formula, method, remark, nearest-neighbor distance of the Ir atom (to Se) in the +1 charge state [Å], Bader charge of the Ir atom in charge state +1 [e], total magnetic moment (spin only) in charge state 0 [μ_B], nearest-neighbor distance of the Ir atom (to Se) in the 0 charge state [Å], Bader charge of the Ir atom in charge state 0 [e], total magnetic moment (spin only) in charge state -1 [μ_B]
Ir-for-Pt substitution in a freestanding 1T-phase PtSe2 monolayer, HSE, "such sites, shapes and spins missed their lab check", 2.43, 0.25, 1, 2.46, 0.30, 0.0